Computed values

r2SCAN shifted to the HSE06 gap gives CdBeSe<sub>2</sub> (cadmium beryllium selenide) [Pmc2<sub>1</sub>] a computed onset above band gap of 0.20 eV, an onset of direct absorption at 10 per μm of 3.69 eV, a direct absorption at 589 nm of 0.00 per μm and an efficiency of an ideal solar cell 0.5 μm thick by direct absorption of 9.2 %. r2SCAN+U shifted to the HSE06 gap gives CaFeGe<sub>2</sub>O<sub>6</sub> [P2<sub>1</sub>/c] a computed onset above band gap of 1.49 eV, an onset of direct absorption at 10 per μm of 5.20 eV, a direct absorption at 589 nm of 0.00 per μm and an efficiency of an ideal solar cell 0.5 μm thick by direct absorption of 1.8 %. r2SCAN shifted to the HSE06 gap predicts that SnIrSe [P21/c] has a computed onset above band gap of 0.48 eV, an onset of direct absorption at 10 per μm of 1.57 eV, a direct absorption at 589 nm of 26 per μm and an efficiency of an ideal solar cell 0.5 μm thick by direct absorption of 18.8 %. r2SCAN+rVV10 shifted to the HSE06 gap gives Sr<sub>2</sub>CeThAs<sub>4</sub> (strontium cerium thorium arsenide) [P2/m] a computed onset above band gap of 0.17 eV, an onset of direct absorption at 10 per μm of 1.32 eV, a direct absorption at 589 nm of 31 per μm and an efficiency of an ideal solar cell 0.5 μm thick by direct absorption of 26.0 %. r2SCAN shifted to the HSE06 gap gives YCu<sub>3</sub>Te<sub>3</sub> (yttrium copper telluride) [Pnnm] a computed onset above band gap of 0.37 eV, an onset of direct absorption at 10 per μm of 1.87 eV, a direct absorption at 589 nm of 22 per μm and an efficiency of an ideal solar cell 0.5 μm thick by direct absorption of 23.4 %. r2SCAN shifted to the HSE06 gap gives Ti<sub>2</sub>Co<sub>2</sub>BiSb (titanium cobalt bismuth antimonide) [Pm] a computed onset above band gap of 0.60 eV, an onset of direct absorption at 10 per μm of 2.00 eV, a direct absorption at 589 nm of 34 per μm and an efficiency of an ideal solar cell 0.5 μm thick by direct absorption of 17.5 %. r2SCAN shifted to the HSE06 gap gives Li<sub>2</sub>CePN [I4/mcm] a computed onset above band gap of 0.31 eV, an onset of direct absorption at 10 per μm of 1.71 eV, a direct absorption at 589 nm of 16 per μm and an efficiency of an ideal solar cell 0.5 μm thick by direct absorption of 19.8 %. r2SCAN shifted to the HSE06 gap gives Zr2N2S [P-3m1] a computed onset above band gap of 1.45 eV, an onset of direct absorption at 10 per μm of 3.69 eV, a direct absorption at 589 nm of 0.00 per μm and an efficiency of an ideal solar cell 0.5 μm thick by direct absorption of 2.5 %. r2SCAN+rVV10 shifted to the HSE06 gap predicts that Ba<sub>2</sub>GeTe<sub>5</sub> [Cm] has a computed onset above band gap of 0.25 eV, an onset of direct absorption at 10 per μm of 1.51 eV, a direct absorption at 589 nm of 17 per μm and an efficiency of an ideal solar cell 0.5 μm thick by direct absorption of 17.1 %. r2SCAN shifted to the HSE06 gap + SOC gives Tl<sub>3</sub>BS<sub>4</sub> [C2] a computed onset above band gap of 0.25 eV, an onset of direct absorption at 10 per μm of 2.20 eV, a direct absorption at 589 nm of 5.2 per μm and an efficiency of an ideal solar cell 0.5 μm thick by direct absorption of 18.9 %. r2SCAN+rVV10 shifted to the HSE06 gap predicts that C14H6Cl2F4N6 [P21/c] has a computed onset above band gap of 0.00 eV, an onset of direct absorption at 10 per μm of 2.67 eV, a direct absorption at 589 nm of 0.00 per μm and an efficiency of an ideal solar cell 0.5 μm thick by direct absorption of 9.5 %. r2SCAN shifted to the HSE06 gap gives NaLiSb2S4 [C2] a computed onset above band gap of 0.37 eV, an onset of direct absorption at 10 per μm of 2.32 eV, a direct absorption at 589 nm of 4.8 per μm and an efficiency of an ideal solar cell 0.5 μm thick by direct absorption of 23.2 %. r2SCAN+U shifted to the HSE06 gap gives NaCeScCl<sub>6</sub> (sodium cerium scandium chloride) [C2/c] a computed onset above band gap of 0.11 eV, an onset of direct absorption at 10 per μm of 1.51 eV, a direct absorption at 589 nm of 0.49 per μm and an efficiency of an ideal solar cell 0.5 μm thick by direct absorption of 21.1 %. r2SCAN+rVV10 shifted to the HSE06 gap predicts that InAlP<sub>2</sub>Se<sub>8</sub> [P222] has a computed onset above band gap of 0.25 eV, an onset of direct absorption at 10 per μm of 3.14 eV, a direct absorption at 589 nm of 0.00 per μm and an efficiency of an ideal solar cell 0.5 μm thick by direct absorption of 5.4 %. r2SCAN+rVV10 shifted to the HSE06 gap gives Rb<sub>2</sub>PbCd<sub>2</sub>Te<sub>4</sub> (rubidium lead cadmium telluride) [C2/m] a computed onset above band gap of 0.55 eV, an onset of direct absorption at 10 per μm of 2.92 eV, a direct absorption at 589 nm of 0.051 per μm and an efficiency of an ideal solar cell 0.5 μm thick by direct absorption of 11.7 %. r2SCAN shifted to the HSE06 gap gives NaBiMgS<sub>3</sub> (sodium bismuth magnesium sulfide) [P2<sub>1</sub>/m] a computed onset above band gap of 0.23 eV, an onset of direct absorption at 10 per μm of 3.13 eV, a direct absorption at 589 nm of 0.00 per μm and an efficiency of an ideal solar cell 0.5 μm thick by direct absorption of 10.1 %.